Formula  Symmetry  System  Functional  Remark  Result
ferroelectric LiNbO3  R3c  interstitial W, with the pure elements as reservoirs  HSE  a lower state may be missing; an unsure finite-size correction; the guest may have taken a host atom's site; a hybrid suits this metal reservoir poorly; not checked against measurements  defect formation enthalpy with the Fermi energy at midgap -3.26 eV; favored charge state for the Fermi level at the gap center 6 e; E_form at the VBM (q = +6) -18.95 eV
gas-phase reaction Hf(CH2SiMe3)(NMe2)3 → Hf(NMe2)3 + CH2SiMe3  -  -  a collision-limit estimate on ωB97M(2)//PBE0-D3(BJ)  not checked against measurements  log10 of the upper-bound first-order rate constant (s⁻¹) in the high-pressure limit at 200 °C -18.3; log10 of the upper-bound first-order rate constant (s⁻¹) in the high-pressure limit at 300 °C -11.5; log10 of the upper-bound first-order rate constant (s⁻¹) in the high-pressure limit at 400 °C -6.7
rutile TiO2 with 1 Al for Ti and 1 F for O in 8 formula units  -  lowest arrangement found, stress-free, space group Cm, the ideal rutile cell's axes a ≤ b, single domain at 0 K and fixed strain  LDA  the same calculation in r2SCAN+rVV10 missed its lab check; undoped rutile TiO2 comes out much too soft  average static dielectric constant 94.9; static relative permittivity along the a axis 85.3; static κ along the b axis 85.3; static εr along c 114
S vacancy in the near-interface region of amorphous SiO2 on a single MoS2 layer  -  distance 1.5 Å from interface 2 into the MoS2 monolayer, site bonded to 3 Mo atoms  HISS  one site in one model; one charge is only metastable; the defect moves or rebonds away from this site; includes a wider rearrangement of the stack; not converged with the cell's size; the same calculation in HSE06 missed its lab check  thermodynamic charge transition level ε(+2/+1) relative to the valence band maximum of monolayer MoS2 -0.51 eV
α-cristobalite SiO2(101) with 4.9 single silanols per nm²  -  reaction O-H* + VOCl3 → O-VOCl2* + HCl (first ligand exchange), 1.63 nm² cell  transition-state theory on rev-vdW-DF2//r2SCAN+rVV10  r2SCAN+rVV10 missed its lab check on barriers  base-10 logarithm of the rate constant (s⁻¹) at 300 °C, with the adsorbed state as the initial state 8.1; base-10 logarithm of the rate constant (s⁻¹) at 400 °C, with the adsorbed state as the initial state 8.7
4H-SiC  P63mc  interstitial C next to interstitial O, 4H polytype, charge +1, spin 1/2, about Cs symmetry, nucleus: Si with 4 C at 1.86 to 1.88 Å, 2.76 Å from the atom with the most spin, mean of 2 alike  HSE  the isotropic part lacks core polarization  ²⁹Si isotropic hyperfine coupling constant -92.9 MHz; axial component b of the ²⁹Si hyperfine tensor (A∥ = a + 2b) -6.39 MHz
the reaction Mo(N(CH3)2)4(g) + 2 SiH(CH3)3(g) → Mo(s) + 2 Si(CH3)3(N(CH3)2)(g) + 2 HN(CH3)2(g)  -  -  ωB97M(2) with measured sublimation enthalpies  the same calculation in ωB97M-V missed its lab check  reaction enthalpy at 298 K -2.91 eV
Ti-for-Se substitution in a freestanding 2H-phase WSe2 monolayer  -  -  r2SCAN+rVV10+SOC  such values missed their lab check  charge-state transition level (0/+) referenced to the VBM -0.17 eV; charge-state transition level (0/+) under the CBM 1.58 eV; (+1/0) charge transition level relative to the vacuum level -5.25 eV; charge-state transition level (−/0) referenced to the VBM 1.62 eV; charge-state transition level (−/0) under the CBM -0.20 eV; (0/-1) charge transition level relative to the vacuum level -3.47 eV
a layer of atomic N on the Al-terminated θ-CuAl2(001) surface  -  9.6 N atoms/nm²  BEEF-vdW on rescaled rev-vdW-DF2 geometries  the same calculation in rev-vdW-DF2 missed its lab check on pure metals; the layer reconstructs the surface, and other reconstructions may be lower; metastable, as a structure with another adatom moved lies lower  mean adsorption energy per N atom (N taken from gaseous NH3 minus 3/2 H2, negative if exothermic) -0.56 eV
Pt2Si3  P63/mmc  r2SCAN structure  r2SCAN+SOC  -  G/A (ballistic) across (0001) 0.413 ×10¹⁵ S/m²; G/A (ballistic) across (10-10) 0.605 ×10¹⁵ S/m²; G/A (ballistic) across (11-20) 0.603 ×10¹⁵ S/m²; G/A (ballistic) across (10-11) 0.592 ×10¹⁵ S/m²
Si-O bond breaking (silylated oxide or low-k film cluster: SiF3-OSi(CH3)3, etching species: HF2⁻, solvent: water)  -  3 extra explicit H2O, [etchant] = 1 M, associative pathway  ωB97M-V/C-PCM//B3LYP-D4  this method missed its lab check; rough, as its top isn't a saddle  maximum Gibbs energy rise from the reactants or any minimum to a later transition state at 25 °C 41.9 kJ/mol; common logarithm of the transition-state theory (TST) rate per bond per second in 1 molar etchant at 25 °C 5.5
O-deficient site (V_O) with 2 H added, close to the a-Al2O3/a-InGaZnO4 interface  -  in the amorphous Al2O3, 2.0 Å away from interface 1  HISS  one site in one model; shallow levels aren't counted; the passivant doesn't stay bonded at the defect; includes a wider rearrangement of the stack; its depth differs with its charge  stable charge state at the VBM of amorphous InGaZnO4 4 e; stable charge state with the Fermi level at the conduction band minimum of a-InGaZnO4 2 e
indium phosphide  -  defect pair of a phosphorus vacancy defect and an indium vacancy defect, ground-state configuration in each charge state  HSE  -  algebraically smallest eigenvalue of Pij, the elastic dipole tensor, in the +1 charge state with EF at the valence-band edge (positive if the crystal expands) 1.1 eV; intermediate principal double-force moment of the defect (elastic dipole, positive = expansive), charge +1, Fermi level at the top of the valence band 2.2 eV; largest principal value of the elastic dipole tensor in charge state +1 with the Fermi level at the VBM (positive for lattice expansion) 4.6 eV
O-site N dopant in amorphous InGaZnO (In/Ga/Zn = 2/1/1)  -  site: O, original bonds: O–Ga 1.83 Å, O–Ga 1.88 Å, O–In 2.12 Å  r²SCAN  a learned potential made the glass; not checked against measurements, and a related check on crystals missed; a single hole may be bound too weakly; one site in one model  defect correlation energy U_eff -0.07 eV
amorphous oxide of Ga and Zn in the atomic ratio 1:5  -  O atom (bonded to 4 Zn at 1.97 to 2.09 Å), quenched sample no. 1, free of defects  HSE06 on r2SCAN geometries  such values missed their lab check; a learned potential made the glass  C_Q(¹⁷O) 1.48 MHz
Al-doped 3C-SiC (F-43m) with 3.7% of the C sites substituted (1.8×10²¹ cm⁻³)  -  periodic charge-neutral doping, pristine r2SCAN lattice constants, SOC not included  r²SCAN  not checked against measurements  EC(doped) − EC(undoped) with the host cores aligned 0.054 eV; Bloch character retained by the conduction band edge 93 %; Al character of the CBM 4.4 %; minority-minus-majority spin splitting of the conduction band minimum (CBM) 0.030 eV
short-circuited Mo(110)/Pca2_1-Hf0.5Zr0.5O2(001)/Mo(110) heterostructure  -  thickness 8 cation layers, ordered alloy, bcc-Mo strained to the film's in-plane lattice, single domain, abrupt interfaces, cubic fluorite as the polarization reference, top interface enriched by 1/2 F per outermost cation, polarization pointing down  r2SCAN+rVV10  the same calculation in HSE06 missed its lab check  electron SBH at the interface on the tail side of the polarization vector 1.40 eV; electron barrier height for polarization directed toward the interface 1.51 eV; EF − EV at the interface that the polarisation points away from 3.20 eV; Φp (P pointing toward the interface) 3.09 eV
gas-phase dissociative electron attachment e⁻ + SiH(NHtBu) → SiH + NHtBu⁻  -  -  r2SCAN-D4//ωB97X-D3(BJ)  not checked against measurements  thermochemical onset at 0 K 3.51 eV
first intermediate in the aqueous cleavage of the Si-N bond of Si(NH2)2-NH in the ring Si(NH2)2NH(SiH2NH)2 (a cluster model of silicon nitride) by HF with H3O⁺  -  3 further explicit waters, etchant at 1 mol/L, its parts already together, associative path; at this point: adduct  B3LYP-D4/C-PCM  -  Si-N bond distance (bond to the leaving group) 1.738 Å; length of the new Si-F bond 1.644 Å; ∠(new ligand–central atom–leaving group) 122 °
the gas-phase reaction Hf(NMe2)3(iPr-amd) → Hf(NMe2)3 + iPr-amd  -  iPr-amd: N,N'-diisopropylacetamidinato  ωB97M-V//PBE0-D3(BJ)  not checked against measurements  bond dissociation enthalpy at 298 K 488.9 kJ/mol; ΔrG (298 K, 1 bar) 421 kJ/mol; ΔrG (500 K, 1 bar) 375 kJ/mol; ΔrG (700 K, 1 bar) 329 kJ/mol
aqueous speciation reaction [TiCl(OH)3(H2O)2] + Cl⁻ + H⁺ = [TiOCl2(H2O)3] + H2O  -  -  ωB97M-V/SMD//B3LYP-D4 with 12 explicit outer waters  not checked against measurements, and ωB97M-V/SMD's mean absolute error on binding constants is 1.8 log units  log10 equilibrium constant (25 °C) 2.5; standard Gibbs free energy of reaction at 25 °C -14.5 kJ/mol
antipolar orthorhombic (Pbca) ZrO2  -  clamped to the polar phase's (001) plane at 0% biaxial strain, in its own lowest orientation  HSE06 on r2SCAN+rVV10 geometries  not checked against measurements  energy difference from the polar Pca2_1 film, E − E_film(Pca2_1) -6.4 meV per formula unit
O-site N dopant in amorphous InGaZnO (In/Ga/Zn = 2/2/1)  -  O site initially coordinated by four In (2.10, 2.11, 2.16, 2.65 Å), Fermi level at the CBM, chemical potentials from ½N2 and ½O2  HSE06 (relaxed in HSE06)  a learned potential made the glass; not checked against measurements, and a related check on crystals missed; one site in one model  formation energy in charge state +1 5.66 eV; formation energy in charge state 0 4.70 eV; formation energy in charge state -1 3.39 eV
gaseous TiCl4(PH3)  -  name: tetrachloro(phosphine)titanium  ωB97M-V//ωB97X-D3(BJ)  not checked against measurements; DFT may falsely share the charge between the ion's pieces  adiabatic IE to a weakly bound cationic complex of fragments 9.32 eV
wurtzite AlN with Lu on 33.3% of the cation sites  -  (0001) film at +1% biaxial strain, one quasi-random Al32Lu16N48 cell, single domain  r2SCAN+rVV10  not checked against measurements  piezoelectric coefficient e33 2.43 C/m²; piezoelectric coefficient e31 -0.72 C/m²; piezoelectric coefficient e15 -0.24 C/m²; thin-film piezoelectric stress constant e31,f (clamped) -2.16 C/m²
HF + Si(GeH3)2(OSiH3)2 → SiF(GeH3)(OSiH3)2 + GeH4 (in water)  -  purely implicit solvation in pure water, undissociated molecules at 1 M  DLPNO-CCSD(T)/CBS//B3LYP-D4 plus ωB97M-V/SMD solvation  checked against only a few measurements; the continuum hydrates HF too weakly  free energy of reaction ΔGr (T = 25 °C) -140.7 kJ/mol
amorphous indium gallium zinc oxide with an atomic ratio of In:Ga:Zn = 3:1:1  -  O atom (bonded to 2 In, 1 Ga and 1 Zn; 3.93 Å from the defect) at interstitial H (charge -1; as H on metal; nearest metals In at 1.8 Å, In at 2.2 Å, Ga at 2.9 Å, In at 3.0 Å and Zn at 3.7 Å)  HSE06 on r2SCAN geometries  such values missed their lab check; a learned potential made the glass; usually not the lowest form at this charge; includes a lasting rearrangement of the glass  C_Q(¹⁷O) -2.16 MHz
layered hexagonal (held flat) GaN with Mg on 25% of the cation sites and Ti on 25% of the cation sites  -  stress-free, one quasi-random Ga24Mg12Ti12N48 cell  HSE06 on r2SCAN+rVV10 geometries  this method missed its lab check  calculated VBM–CBM gap (counting any defect levels) 2.0 eV
reaction Rh(acac)(CO)2(g) + 1/2 [AlCl3]2(g) + 2 H2(g) → RhAl(s) + CH3CCC(CH3)O(g) + 2 CO(g) + 3 HCl(g) + H2O(g)  -  acac: acetylacetonate  r2SCAN+rVV10//rev-vdW-DF2  this method missed its lab check, putting depositions too far uphill  electronic energy of reaction 5.00 eV; ΔrG at 200 °C, pi = 1 bar for every gas 2.14 eV; ΔrG at 300 °C, pi = 1 bar for every gas 1.57 eV; ΔrG at 400 °C, pi = 1 bar for every gas 1.01 eV
C2F4 adsorbed on the hydroxylated (0001) surface of α-Al2O3, with 15.3 bridging OH groups per nm²  -  adsorbed as the whole molecule, 0.73 per square nanometre  r2SCAN+rVV10  -  E_def(surface) 0.02 eV; ΔE_def of the adsorbate 0.00 eV; interaction energy between the distorted adsorbate and distorted surface -0.50 eV; nonlocal dispersion contribution to the adsorption energy -0.25 eV; change in zero-point energy upon adsorption 0.02 eV; highest harmonic wavenumber of the adsorbate 1913 1/cm
the reactant complex of the gas-phase protolysis TiF4 + (CH3)2NNH2 → Ti(CH3N(CH3)NH)F3 + HF  -  singlet  ωB97X-D3(BJ)  -  entropy with respect to the infinitely separated reactants (298 K, 1 bar) -165.2 J/(mol K); net Hirshfeld charge on the first reactant moiety -0.25 e
HZO  Pc  manganese atom occupying a hafnium lattice site, total magnetic moment 2 μB for q = +1 and 3 μB for q = 0  HSE  the spin is unsure; may be a broken-symmetry spin state; the host also self-traps holes; such energies were too low in their lab check  vertical optical ionization energy, hole to the valence band, initial charge state +1 2.03 eV